Simulation summary

At the PBE level, GaAl2As3 [I-4m2, tetragonal] (-1% equibiaxial strain in (001)) (remark: doubtful) shows an ε_∞ (isotropic average) of 10.96. At the PET-OMat-S (machine-learned potential) level, Ag5CuSn2 [Pm, monoclinic] (remark: without LO-TO splitting) shows a highest optical phonon frequency at Γ of 147 cm⁻¹.